First-principles data

crystal  space group  theory  remark  hole effective mass (harmonic mean over directions) [mₑ]
GePbS4  I-4  PBEsol  doubtful  0.494